Simulation summary

Calculations on B2 ruthenium aluminide (-1.6% [001] uniaxial strain) with DFT-PBEsol yield a calculated density of 8.116 g/cm³, an average nearest-neighbor distance of 2.572 Å, a shortest Al–X distance (X in the first shell) of 2.572 Å, a distance from Al to its farthest first-shell neighbor of 2.572 Å and a mean lateral strain ε$_{lat}$ of 0.517 %. When unstrained RuAl (B2, Pm-3m) is measured, the density is 7.95 g/cm³.
Calculations on AlGa$_{5}$P$_{3}$Sb$_{3}$ (No. 146) with DFT-PBEsol yield a calculated density of 4.750 g/cm³, an average nearest-neighbor distance of 2.438 Å, an a of 7.060 Å, a c of 20.26 Å and an average P-site bond length (4 nearest neighbors) of 2.432 Å.
Calculations on L12 yttrium trialuminide with DFT-PBEsol yield a calculated density of 3.752 g/cm³, an average nearest-neighbor distance of 2.984 Å, an a of 4.220 Å and an average Al-site bond length (12 nearest neighbors) of 2.984 Å. Measurements on YAl3 (phase not stated) find a density of 3.613 g/cm³ (X-ray density).
Calculations on PdFe (R-3m) with DFT-PBEsol yield a calculated density of 10.17 g/cm³, an average nearest-neighbor distance of 2.642 Å, an a of 2.670 Å, a c of 12.87 Å and an average Pd-site bond length (12 nearest neighbors) of 2.656 Å.
With DFT-PBEsol, we obtain for TaSi$_{2}$ (tantalum disilicide) (No. 191) a calculated density of 9.065 g/cm³, an average nearest-neighbor distance of 2.558 Å, an a of 4.359 Å, a c of 2.640 Å and a minimum pair distance r$_{min}$ around Ta sites of 2.640 Å. In experiments on TaSi2 (P6222), the density is 9.14 g/cm³ (given as specific gravity).
Calculations on BaHg (Pm-3m) with DFT-PBE yield a calculated density of 7.468 g/cm³, an average nearest-neighbor distance of 3.654 Å, an a of 4.220 Å and an average Ba-site bond length (8 nearest neighbors) of 3.654 Å. Experiment gives it a = 4.133 Å (CsCl type).
With DFT-PBE, we obtain for BiBr$_{2}$F$_{2}$Na (No. 99) a calculated density of 5.880 g/cm³, an average nearest-neighbor distance of 2.670 Å, an a of 4.109 Å, a c of 7.186 Å and an average Br-site bond length (13 nearest neighbors) of 3.320 Å.
With DFT-PBEsol, we obtain for O$_{3}$RuSb (No. 161) a calculated density of 7.980 g/cm³, an average nearest-neighbor distance of 2.076 Å, an a of 5.679 Å, a c of 12.11 Å and an average Sb-site bond length (6 nearest neighbors) of 2.307 Å.
Calculations on fcc palladium with DFT-PBE (remark: doubtful) yield a calculated density of 11.53 g/cm³. In the lab, Pd (Fm-3m) shows a density of 12 g/cm³ (at STP).
Calculations on Cl$_{6}$Rb$_{2}$WZr (No. 164) with DFT-PBE yield a calculated density of 3.980 g/cm³, an average nearest-neighbor distance of 2.741 Å, an a of 7.725 Å, a c of 5.318 Å and an average Rb-site bond length (12 nearest neighbors) of 3.666 Å.
Calculations on NbO$_{8}$TiZr$_{2}$ (No. 82) with DFT-PBEsol yield a calculated density of 5.786 g/cm³, an average nearest-neighbor distance of 1.943 Å, an a of 5.001 Å, a c of 10.35 Å and an average Nb-site bond length (4 nearest neighbors) of 1.932 Å.
Calculations on BGaIn$_{2}$Sb$_{4}$ (No. 160) with DFT-PBE yield a calculated density of 5.478 g/cm³, an average nearest-neighbor distance of 2.598 Å, an a of 4.380 Å, a c of 43.63 Å and an average B-site bond length (4 nearest neighbors) of 2.529 Å.
With DFT-PBEsol, we obtain for NbGe2Sb (R3m) a calculated density of 7.429 g/cm³, an average nearest-neighbor distance of 2.634 Å, an a of 3.658 Å, a c of 20.83 Å and an average Nb-site bond length (7 nearest neighbors) of 2.763 Å.
With DFT (r2SCAN), we obtain for YScLa2O6 (P-3m1) a calculated density of 5.201 g/cm³, an average nearest-neighbor distance of 2.292 Å, an a of 3.787 Å, a c of 13.05 Å and an average La-site bond length (5 nearest neighbors) of 2.287 Å.
Calculations on ordered Hf$_{0.25}$Ti$_{0.75}$Si (No. 31) (20% unlike-species pairs, Pmn21 ordering) with DFT (r2SCAN) yield a calculated density of 5.893 g/cm³, an average nearest-neighbor distance of 2.499 Å, an a of 3.668 Å, a b-axis length of 13.19 Å and a c of 5.060 Å.
Calculations on zincblende zinc sulfide (+0.8% [001] uniaxial strain) with DFT-PBE yield a calculated density of 4.000 g/cm³, an average nearest-neighbor distance of 2.360 Å, a shortest S–X distance (X in the first shell) of 2.360 Å, a distance from S to its farthest first-shell neighbor of 2.360 Å and a mean lateral strain ε$_{lat}$ of -0.294 %. As measured, unstrained ZnS (sphalerite, F-43m) has a density of 4.088 g/cm³ (at STP).